With harmonic transition-state theory on r2SCAN+rVV10//rev-vdW-DF2, we obtain for conversion of the ring species cyclo[C(CHCH<sub>2</sub>)CHCHCHCH]* to cyclo[C(CHCH)CHCHCHCH]* with release of H* onto Ru(0001) (remark: the same calculation in rev-vdW-DF2 missed its lab check on barriers) a log10 of the forward rate constant in s⁻¹ (200 °C) of 9.8, a log10 of the forward rate constant in s⁻¹ (300 °C) of 10.4, a log10 of the forward rate constant in s⁻¹ (400 °C) of 10.8 and a log10 of the backward rate constant in s⁻¹ (300 °C, per site at unit coverages) of 7.4.